Calculated properties

- Mn2HgSr2Ba2O9 (#150): r2SCAN+U (remark: the magnetic order is undecided) net moment 0.00 μB per atom
- TaTiAlO6 (#102), temperature: 300: r2SCAN+U lattice thermal conductivity in its best direction at 300 K by the Boltzmann equation in r2SCAN+U 3.68 W/(m K), mean lattice thermal conductivity with one isotope of each element at 300 K by the Boltzmann equation in r2SCAN+U 3.67 W/(m K), share of the heat-carrying phonons' scattering that is by four-phonon collisions at 300 K by the Boltzmann equation in r2SCAN+U 15.6 %, free path beyond which half of the heat is carried at 300 K by the Boltzmann equation in r2SCAN+U 7.5 nm, lattice thermal conductivity along a at 300 K by the Boltzmann equation in r2SCAN+U 3.63 W/(m K), lattice thermal conductivity along b at 300 K by the Boltzmann equation in r2SCAN+U 3.63 W/(m K)
- Ni2BaGe2 (#139): r2SCAN, from the Fermi surface mean plasma frequency 4.57 eV
- V2ThMgO8 (#4): r2SCAN+U density 5.00 g/cm³, energy above competing phases 42 meV/atom
- Al4B6O15 (R3): r2SCAN, quasi-harmonic to first order mean linear thermal expansion at 300 K by r2SCAN 4.1 10⁻⁶/K, mean linear thermal expansion from 300 to 1000 K by r2SCAN 5.8 10⁻⁶/K, mean Grüneisen parameter at 300 K by r2SCAN 0.54, thermal pressure coefficient at 300 K by r2SCAN 1.23 MPa/K
- CaB3O6H (#33): r²SCAN energy of formation -2.62 eV per atom
- monoclinic Nb2SrO6: r2SCANh energy of formation -3.14 eV per atom
- AlScO3 (#61): r²SCAN energy of formation -3.55 eV per atom
- ScCoO3 (#161): r2SCAN+rVV10 net moment 0.00 μB per atom
- PbNaAt3 (#44): r2SCAN+rVV10 net moment 0.00 μB per atom
- BiPo2Te2 (#166): rev-vdW-DF2 density 8.36 g/cm³, states at Fermi level 0.64 per eV per atom
- GaFe3Te2 (#194): GGA-PBEsol shear modulus 27 GPa, Young's modulus 69 GPa
- InRh2Sc (#139): r²SCAN phonon-limited resistivity at 300 K along the best direction in r2SCAN, with any correction for spin-orbit coupling 12.46 μΩ cm
- InSb3O6(010) slab (#14): r2SCAN+rVV10 surface energy 0.60 J/m²
- Sc2B2N (#166): r²SCAN volume 10.6 Å³ per atom
- LiPt4Te4 (R-3m): r2SCAN+D4 volume 21.7 Å³ per atom
- Ir3Si2 (P-3m1): r²SCAN density 14.89 g/cm³, energy above competing phases -66 meV/atom, cohesive energy 6.82 eV/atom, states at Fermi level 0.20 per eV per atom [experiment: Ir3Si2 (hexagonal, P63/mmc): density = 15.22 g/cm³]
- AuSr2O3 (#12): HSE theoretical band gap 2.29 eV
- Mo3O7F2 (#38): r²SCAN shear modulus 87 GPa, Young's modulus 227 GPa
- BeGeAs2 (#122), temperature: 300: r2SCAN+rVV10 lattice thermal conductivity along c at 300 K by the Boltzmann equation in r2SCAN 45.99 W/(m K)
- NbVB2 (Amm2): r²SCAN resistivity at 300 K of a square wire 8 nm wide in r2SCAN 24.9 μΩ cm
- clinopyroxene CoGeO3: r2SCAN+U shear modulus 59 GPa, Young's modulus 156 GPa
- Sc7ZrNb2N10 (R-3m): r²SCAN energy of formation -2.04 eV per atom
- ordered CsW1.5Mo1.5Te3 (#174), temperature: 300: Boltzmann equation in r2SCAN+rVV10 mean lattice thermal conductivity in r2SCAN with dispersion forces at 300 K 2.11 W/(m K), lattice thermal conductivity in its worst direction at 300 K by the Boltzmann equation in r2SCAN 0.58 W/(m K), ratio of the best direction's lattice thermal conductivity to the worst's at 300 K by the Boltzmann equation in r2SCAN 8.85, mean width of the phonons, as a share of their frequency, at 300 K by the Boltzmann equation in r2SCAN 1.35 %, share of the lattice thermal conductivity that is tunnelling between modes at 300 K by the Boltzmann equation in r2SCAN 2.66 %